DFT results

We ran rev-vdW-DF2 on the (111) facet of ZrSi₂ (space group #63) (outer planes as cut: Si2/Si/Zr/Zr at depths of 0.0/0.8/0.9/1.7 Å, axes: 3.7 × 14.8 × 3.7 Å) (remark: not checked against measurements) and found that its surface energy (at mid-range chemical potentials) is 1.77 J m-2, its surface energy (Si-poor limit) is 1.79 J m-2 and its surface energy (Si-rich limit) is 1.75 J m-2.
When an O atom (bonded to 1 In and 2 Zn; 2.75 Å from the defect) at interstitial H (charge +1; as a hydroxyl; nearest metals Ga at 2.5 Å, Zn at 2.5 Å, Zn at 2.6 Å, Zn at 2.7 Å and In at 2.8 Å) in In-Ga-Zn oxide (amorphous, 1:1:4 metal atomic ratio) is calculated with DFT-r2SCAN (remark: not checked against measurements; a learned potential made the glass; without the cell's charged background, about 0.2 eV higher per unit of positive charge; with the core hole its sign may differ), the ΔE_B(O 1s, initial state) with respect to the pristine-film O average is -0.97 eV and the defect-induced initial-state shift in the O 1s binding energy of the same atom is -0.02 eV.
When LuSi (space group #63) is calculated with r2SCAN + spin-orbit coupling (remark: not checked against measurements), the ballistic conductance per unit area across the (001) plane is 0.764 ×10¹⁵ S/m², the ballistic conductance per unit area across the (100) plane is 0.229 ×10¹⁵ S/m², the ballistic conductance per unit area across the (010) plane is 0.303 ×10¹⁵ S/m², the ballistic conductance per unit area across the (110) plane is 0.246 ×10¹⁵ S/m², the ballistic conductance per unit area across the (101) plane is 0.590 ×10¹⁵ S/m² and the ballistic conductance per unit area across the (011) plane is 0.722 ×10¹⁵ S/m².
When a (001)-oriented SrRuO₃/P4mm-PbTiO₃/SrRuO₃ heterostructure with SrO-terminated electrodes under short-circuit boundary conditions (17 cation planes thick, ending in TiO2, cubic perovskite SrRuO3 strained to fit the film, abrupt single-domain model, with Al in place of all the outermost cations at its top interface, polarized toward the top interface, planes counted from the interface that the polarization points away from) is calculated with r2SCAN+rVV10 (remark: not checked against measurements), the out-of-plane polar cation–anion displacement δ_z in cation plane 7 is 0.29 Å, the out-of-plane polar cation–anion displacement δ_z in cation plane 8 is 0.37 Å, the out-of-plane polar cation–anion displacement δ_z in cation plane 9 is 0.29 Å, the out-of-plane polar cation–anion displacement δ_z in cation plane 10 is 0.37 Å, the out-of-plane polar cation–anion displacement δ_z in cation plane 11 is 0.29 Å and the out-of-plane polar cation–anion displacement δ_z in cation plane 12 is 0.37 Å.